Simulation summary

rev-vdW-DF2 predicts that the band of the Si-H stretch of SiH bonded to three Si (one mode per cell) at the reacting site after the step SiH2Cl2(g) → SiHCl2* + H* (at the two atoms of one dimer (bare Si and bare Si)) on clean Si(001)-2×1 (2.4 nm² cell) (remark: the product may have lower forms) has a mean length of the stretching bonds of 1.505 Å.
rev-vdW-DF2 gives the band of the Si-O stretch of O bonded to Hf and Si (mixed with the Hf-O stretch of O bonded to Hf and Si; one mode per cell) at the reacting site after the step Hf-O-H* + HfCl4 → Hf-O-HfCl3* + HCl (earlier: HfCl4 binds at O-H and loses Cl as HCl, then H2O replaces the grafted group's Cl with OH, releasing HCl (three times)) on α-cristobalite SiO2(101) with 4.9 single silanols per nm² (1.6 nm² cell) (remark: the product may have lower forms) a mean length of the stretching bonds of 1.630 Å.
rev-vdW-DF2 predicts that the band of the antisymmetric C-H stretch of CH3 bonded to N (the higher in wavenumber of 2 such; 3 modes per cell) at the reacting site after the step Ge-H* + Hf(NMe2)4 → Ge-Hf(NMe2)3* + HNMe2 on dimerized Ge(100) slab (2×1 reconstruction, one terminal H per dimer atom) (in-plane cell area of 1.3 nm²) (remark: the product may have lower forms) has a mean length of the stretching bonds of 1.101 Å.
rev-vdW-DF2 gives the band of the symmetric N-H stretch of weakly hydrogen-bonded NH2 bonded to Si (4 modes per cell) at the reacting site before the step N-H* + SiMe3(NMe2) → N-SiMe2(NMe2)* + CH4 on β-Si3N4(0001) covered with NH2 (6.0 nm⁻²) and NH (6.0 nm⁻²) (in-plane cell area of 1.5 nm²) a mean length of the stretching bonds of 1.021 Å.
GGA-PBEsol predicts that the band of the C-H stretch of CH bonded to two C (the lower in wavenumber of 2 such; 2 modes per cell) at the reacting site after the step O-H* + Hf(MeCp)2Me(OMe) → O-Hf(MeCp)2(OMe)* + CH4 on surface-hydroxylated α-Al2O3(0001) with bridge-bonded OH at an areal density of 15.3 nm⁻² (in-plane cell area of 1.4 nm²) (remark: the product may have lower forms) has a mean length of the stretching bonds of 1.094 Å.